Computed values

Sr₂Mo₄SiGe₃C₂ (space group I4mm) by r²SCAN+SOC => calculated VBM–CBM gap 0.0 eV